Simulation summary

Within r²SCAN, GaRh7 (Fm-3m, #225) is found to have an EFG tensor eigenvalue V_zz for Ga of 0.00 ×10²¹ V/m².
C17H16ClNO (P2_1, #4) was studied in r2SCAN+rVV10, where its EFG tensor eigenvalue V_zz for O equals -14.6 ×10²¹ V/m², its asymmetry parameter η of the O EFG tensor equals 0.39, its abs(C_Q) for O equals 9.02 MHz, its frequency of the uppermost O NQR line equals 2.63 MHz, its EFG tensor eigenvalue V_zz for N equals -7.26 ×10²¹ V/m² and its asymmetry parameter η of the N EFG tensor equals 0.28.